HSE06 + SOC gives SnAu2CaS4 in I222, #23 a undoped conductivity over relaxation time (900 K) of 4.6e-05 ×10¹⁸ per Ω m s.
r2SCAN + SOC gives Ag3SbS4 in I-42m, #121 (remark: The undoped crystal's own electrons and holes change the coefficient by 10 μV/K or more up to 10¹⁹ per cm³ at 600 K and up to 10¹⁹ at 900 K, and the second set's often at heavier doping and lower temperature too. Those values, of which some even have their sign reversed, hang on the gap, and on giving electrons and holes the same relaxation time. r2SCAN usually makes a gap too narrow. HSE06 gives these bands a gap of 1.16 eV) a undoped conductivity over relaxation time (a, 300 K) of 0.00021 ×10¹⁸ per Ω m s, a undoped conductivity over relaxation time (a, 600 K) of 0.065 ×10¹⁸ per Ω m s, a undoped conductivity over relaxation time (a, 900 K) of 0.52 ×10¹⁸ per Ω m s, a undoped conductivity over relaxation time (c, 300 K) of 0.00020 ×10¹⁸ per Ω m s, a undoped conductivity over relaxation time (c, 600 K) of 0.063 ×10¹⁸ per Ω m s and a undoped conductivity over relaxation time (c, 900 K) of 0.51 ×10¹⁸ per Ω m s.